Computed values

Formula; Space group; Functional; Cell volume per atom [Å³ per atom]
Ag3GeTe4; Pmn21; DFT (r2SCAN); 31
K2Na3LiNi2O4; C222; DFT (PBEsol); 15